* InGa2AlO6 in R3, R3 order with 42% unlike pairs: PBEsol+D3 (remark: doubtful: it includes the strain energy of another functional's geometry) configurational energy relative to the ordered R3 structure containing 100% unlike pairs 0.369 meV/atom
* PbBi2ZrO6 in R3, R3 order with 80% unlike pairs: SevenNet-0+D3(BJ) (machine-learned potential) configurational energy relative to the ordered R3 structure containing 100% unlike pairs 8.885 meV/atom